When Y6AlGaSe4 [C2/m] (+1% biaxial strain in the (001) plane) is calculated with PET-OMAD-S (machine-learned potential), the mean atomic volume is 24.2 Å3/atom. We ran DFT-PBEsol on BaPtGa [P-6m2] and found that its mean atomic volume is 25.7 Å3/atom.